* hexagonal NiMo (P6̄m2, #187): PBEsol density 9.908 g/cm³, mean distance to the nearest neighbour 2.618 Å, lattice constant a 2.655 Å, lattice constant c 4.245 Å, mean distance from the Mo site to its 12 nearest neighbours 2.637 Å
* MnRu3 (P4/mmm), on the lattice of MnFe3: PBE calculated band gap 0.00 eV